DFT results

Calculations on the point defect Nb<sub>i</sub> in diamond cubic Si (charge 0, spin 1/2, about C3v symmetry, nucleus: Si with 4 Si at 2.35 to 2.48 Å and 1 Nb at 2.74 Å, 2.74 Å from the atom with the most spin, mean of 3 alike) with PBEsol on HSE06 geometries (remark: sensitive to the k-mesh; the isotropic part lacks core polarization) yield an isotropic hyperfine interaction with the ²⁹Si nucleus of -4.96 MHz and a ²⁹Si anisotropic hyperfine parameter b (with A∥ = a + 2b) of -7.11 MHz.
With r2SCAN meta-GGA, we obtain for the point defect S<sub>O</sub> in cubic Mg1 O1 [Fm-3m] (N↑ − N↓ equivalent to 0 μB at q = +2 and 1 μB at q = +1) (remark: the spin is unsure; one charge would lose its carrier to a band; one vibration describes it poorly; such values missed their lab check) an effective harmonic phonon energy of the q = +2 potential energy curve in the +2/+1 configuration coordinate diagram of 58 meV, a Huang–Rhys factor on the q = +1 potential energy surface, starting from the q = +2 structure of 85, an effective harmonic phonon energy of the q = +1 potential energy curve in the +2/+1 configuration coordinate diagram of 40 meV and a full width at half maximum of the emission band at 0 K for electron capture at charge +2 of 0.90 eV.
With ωB97M-V//ωB97X-D3(BJ), we obtain for the gas-phase dissociative ionization e⁻ + ZnMeF → ZnF + CH3⁺ + 2 e⁻ (remark: not checked against measurements) a 0 K thermochemical threshold energy of 13.02 eV.
Calculations on the dissociation step *Ir(C<sub>2</sub>H<sub>5</sub>)F<sub>5</sub> → *IrF<sub>5</sub> + *C<sub>2</sub>H<sub>5</sub> on the (110) facet of IrAl terminated by both Al and Ir with optB88-vdW//rev-vdW-DF2 (remark: the same calculation in rev-vdW-DF2 missed its lab check; only an estimate, as no saddle converged) yield an activation barrier relative to the adsorbed reactant of 0.73 eV.
With r2SCAN meta-GGA, we obtain for the •C≡Si3 defect near the SiO<sub>2</sub>/4H-SiC(1-100) interface (0.4 Å deep in the 4H-SiC, measured from interface 1) (remark: one site in one model; shallow levels aren't counted) a favored charge state with the Fermi energy at the 4H-SiC VBM of 0.00 e and an equilibrium charge state at E<sub>F</sub> = E<sub>C</sub> in 4H-SiC of -1 e.
With LAK on r²SCAN geometries, we obtain for an O atom (bonded to 4 In; 3.77 Å from the defect) at interstitial H (charge +1; as a hydroxyl; nearest metals Zn at 2.4 Å, Ga at 2.5 Å, In at 2.6 Å, In at 2.7 Å and In at 2.7 Å) in amorphous oxide with a metal composition of In:Ga:Zn = 2:1:1 (remark: such values missed their lab check; a learned potential made the glass) a nuclear quadrupole coupling constant C_Q of ¹⁷O of -2.49 MHz.
With rev-vdW-DF2, we obtain for atomic Ta adsorbed on N-terminated ε-TaN(10-11) (remark: this method missed its lab check) a formation energy relative to the Ta bulk phase of 1.60 eV.
Calculations on cyclo[C(C)CCHCHCH] adsorbed on Ru(0001) with rev-vdW-DF2 (remark: this method missed its lab check) yield a reaction energy of formation from gaseous CH<sub>4</sub> and gaseous H<sub>2</sub> of 6.04 eV.
With HSE06 hybrid DFT, we obtain for Ir_W in free-standing monolayer 2H-WS<sub>2</sub> (remark: a hybrid suits the metal reservoir poorly; a lower bound, as the guest's own compounds aren't counted; not checked against measurements) a formation energy at q = 0 under tungsten-rich conditions with face-centered cubic iridium as the Ir source of 4.19 eV and a formation energy at q = 0 under sulfur-rich conditions with face-centered cubic iridium as the Ir source of 1.44 eV.
Calculations on the loss of H⁺ from C<sub>5</sub>H<sub>9</sub>NO<sub>2</sub> to give C<sub>5</sub>H<sub>8</sub>NO<sub>2</sub>⁻ in water (ligand, in any protonation state: L-prolinate) with ωB97M-V/C-PCM//B3LYP-D4 with no outer waters and a literature proton hydration energy (remark: the same calculation in ωB97M-V/SMD missed its lab check) yield a pKa value at 25 °C of 12.5.
Calculations on the reaction Si-O + NH3 → Si-NH2 + H-O of one molecule with one Si-O bond in Si<sub>36</sub>F<sub>8</sub>O<sub>68</sub> model of FSG (SiOF) containing 7 atom % F (transition state for attack on a representative 1.62 Å Si–O bond, attacked Si coordinated by 4 O, leaving O by 2 Si at 142° to that bond) with r²SCAN+rVV10 (remark: the glass is a bond-switching model) yield a net charge on the attacked Si by Bader partitioning of 3.23 e, a Bader effective charge of the departing O atom of -1.54 e, a net Bader charge on the reacting molecule's N of -1.53 e and an AIM charge on the hydrogen atom being transferred of 0.59 e.
Calculations on an Cu atom inserted into amorphous TiB<sub>2</sub> (initial guess: largest voids, structure relaxed, mean across sites) with r2SCAN meta-GGA (remark: this method missed its lab check; a learned potential made the glass; the glass settled further at some sites; other atoms move most in some hops; single hops understate the barrier to diffusion) yield an activation energy of the lowest-barrier elementary jump of 1.81 eV and a solution energy at the saddle point of the lowest-barrier hop, relative to bulk Cu of 1.80 eV.
Calculations on V_Y-V_Si divacancy in orthorhombic Si1 Y1 [Cmcm] with RPBE + transition-state theory with r²SCAN vibrations (remark: the same calculation in r2SCAN missed its lab check on diffusion in compounds; a lower path may exist) yield a log₁₀ of the defect's own diffusivity parallel to b (cm²/s, not multiplied by defect concentration) at 300 °C of -15.7.
With PBEsol on rescaled r²SCAN geometries, we obtain for F migration by the interstitial mechanism in Ir [Fm-3m] (remark: not checked against measurements) a migration barrier for 3D diffusion without ZPE correction of 1.27 eV and a 3D diffusion barrier with r2SCAN zero-point correction of 1.24 eV.
Calculations on tetragonal Ca1 Ga4 [I4/mmm] (r2SCAN lattice parameters and atomic positions) with r2SCAN meta-GGA yield an areal ballistic conductance for transport normal to the (001) plane of 0.193 ×10¹⁵ S/m², an areal ballistic conductance for transport normal to the (100) plane of 0.424 ×10¹⁵ S/m², an areal ballistic conductance for transport normal to the (110) plane of 0.404 ×10¹⁵ S/m², an areal ballistic conductance for transport normal to the (101) plane of 0.398 ×10¹⁵ S/m² and an areal ballistic conductance for transport normal to the (111) plane of 0.392 ×10¹⁵ S/m².
With optB88-vdW//r²SCAN+rVV10, we obtain for the reaction RuCp2 → C10H9Ru* + H* (by C-H scission, with the H going to the surface's N; RuCp2 = bis(cyclopentadienyl)ruthenium) at a full inhibitor layer of acetylacetone (enol) (bound by Hacac → C5H7O2* + ½ H2; 3.4 per nm²) on clean TiN(100) surface (cell footprint 1.78 nm²) (remark: not checked against measurements; from a constrained structure, not a true saddle) an E<sub>TS</sub> relative to the separated reactants of 5.05 eV, a ΔE‡ (from the adsorbed state) of 5.76 eV and a transition-state energy difference between the inhibited and uninhibited surfaces (inhibited − uninhibited, each at its best site) of 4.74 eV.
Calculations on Ge-O scission by H<sub>3</sub>PO<sub>4</sub> (aqueous, Ge cluster model GeH(GeH<sub>3</sub>)<sub>2</sub>-OH) (3 extra explicit H2O, [etchant] = 1 M, associative pathway) with PBE0-D3(BJ)/SMD//B3LYP-D4 (remark: this method missed its lab check; no saddle was found, so a constrained structure stands in for it) yield a Gibbs free energy of the first transition state (Ge-O bond formation) relative to the separated reactants at 25 °C of 47.9 kJ/mol and a Gibbs energy of the Ge–O cleavage transition state (TS2) at 25 °C measured from the reactants at infinite separation of 16.1 kJ/mol.
With r²SCAN ΔSCF on r²SCAN+rVV10 geometries, we obtain for a Sb atom (in C6H19N3Sb; bonded to 3 N, and to O of the surface) of reacted Sb(NMe2)3 (turned into C6H19N3Sb (with H from the slab, on O)) on hydroxylated α-cristobalite SiO<sub>2</sub>(101) (single silanols, 4.9 OH/nm²) (areal coverage of 0.61 per square nanometer) (remark: its lab check passed, but had no case like this; its calibration, in a metal, may not carry over; other products may be lower; less sure, as electrons probably drifted into a level that the hole pulls down) a Sb 3d5/2 binding energy (referenced to the vacuum level of the adsorbate-free surface, calibrated to one measured line) of 535.25 eV.
With ωB97M-V//ωB97X-D3(BJ), we obtain for gaseous TiCl(OEt) (name: chloro(ethoxo)titanium) (remark: the singlet is spin-contaminated, so the true gap is probably about twice this) a ΔE<sub>elec</sub>(singlet − triplet) of 0.32 eV.
With ωB97X-D3(BJ), we obtain for the reactant complex of the gas-phase protolysis AlF3 + HI → AlF2I + HF (singlet) a length of the Al–F bond that is cleaved in the reaction of 1.65 angstrom, a Mayer bond order (MBO) of the Al–F bond cleaved during the reaction of 1.10, a length of the H–I bond that is cleaved in the reaction of 1.61 angstrom, a Mayer bond order (MBO) of the H–I bond cleaved during the reaction of 0.96, a r(Al–I) for the bond made in the reaction of 2.76 angstrom and a Mayer bond order of the Al–I bond formed in the reaction of 0.43.
With HSE06 on r²SCAN geometries, we obtain for an O atom (bonded to 3 In; 3.96 Å from the defect) at interstitial H (charge -1; as a hydroxyl; nearest metals In at 2.5 Å, In at 2.7 Å, Ga at 2.9 Å, In at 3.0 Å and Ga at 3.0 Å) in amorphous InGaZnO4 of low density (5.53 g/cm³) (remark: such values missed their lab check; a learned potential made the glass; it may ionize in a larger cell; metals trap two of the electrons, and in HSE06 such forms are almost never as stable as charge +1) a nuclear quadrupole coupling constant C_Q of ¹⁷O of 5.01 MHz.
With ωB97M-V/SMD//B3LYP-D4, we obtain for the formation of SiF(CH<sub>3</sub>)<sub>3</sub> and H<sub>2</sub>O from Si(OH)(CH<sub>3</sub>)<sub>3</sub> and HF in aqueous solution (1 M undissociated species in pure water, implicit solvent only) (remark: checked against only a few measurements; the continuum hydrates HF too weakly) a G(products) − G(reactants) at 25 °C of -44.4 kJ/mol and a reaction energy (electronic, no ZPE or thermal corrections) of -53.0 kJ/mol.
With ωB97X-D3(BJ), we obtain for gaseous HfBr(NMe2)3⁻ (doublet, anion of: bromotris(dimethylamido)hafnium) (remark: the ion is at best metastable) a Hirshfeld partial charge on hafnium of 0.45 e, a Hirshfeld partial charge on bromine of -0.41 e, a minimum q<sub>Hirshfeld</sub> among the NMe₂ ligands of -0.36 e, a highest Hirshfeld charge on an NMe2 ligand of -0.32 e, a Hirshfeld spin population on the Hf atom of 0.77 and a Hirshfeld spin population on the Br atom of 0.05.
With harmonic transition-state theory on RPBE//rev-vdW-DF2, we obtain for the reaction CH2C* + O* → CHC* + OH* on Mo(110) (remark: only an estimate, as no saddle converged) a log10 k<sub>fwd</sub> (s⁻¹ per site, unit coverages) at 200 °C of 2.0, a log10 k<sub>fwd</sub> (s⁻¹ per site, unit coverages) at 300 °C of 3.9, a log10 k<sub>fwd</sub> (s⁻¹ per site, unit coverages) at 400 °C of 5.3 and a log10 of the reverse rate constant in s⁻¹ at 300 °C, per site at unit coverages of 6.3.